Computed values

ZrSrN₂ (P4/nmm) by r2SCAN -> theoretical density 5.05 g/cm3, cohesive energy (E_coh) 5.83 eV per atom
GeSb₇ (Pm), (001) surface plane by r2SCAN (remark: on the GeSb3 side of (001), next to Ge) -> dissociative adsorption barrier of gas-phase H₂O (r2SCAN) 0.38 eV, kinetic barrier to dissociation of surface-bound H₂O with the r2SCAN meta-GGA 0.60 eV, energy of the H₂O dissociation transition state with the r2SCAN functional 0.38 eV, final-state energy for H₂O dissociation onto adjacent sites (r2SCAN) -0.83 eV
ZrS₂ (P2₁/m) by r2SCAN+rVV10 -> mean atomic volume 20 Å^3/atom
SrHfAs₂O₈ (C2/m), neutral O vacancy (V_O), O-rich regime by r2SCAN -> defect formation energy 1.9 eV
Be₅CN₂ (I4̄m2) by r2SCAN -> net spin moment 0.0 μB per atom
V₄KS₈ (R3m) by r2SCAN -> E_form -1.2 eV per atom
Pt₅Si₉ (P6₃/mmc) by r2SCAN -> mean atomic volume 16 Å^3/atom
TiV2Tc3 (P-3m1) by r2SCAN -> shear modulus μ 109 GPa, modulus of elasticity 286 GPa